DFT results

According to hybrid DFT (HSE06), a Si atom (bonded to 3 O at 1.61 to 1.63 Å and 1 Si at 2.32 Å; 0.5 Å into the Si from the interface) in a stack of SiO2 on Si(001) under 1.5% biaxial compression (remark: one small model of the interface) has an intrinsic-atomic-orbital (IAO) charge of Si (ground state) of 1.45 e.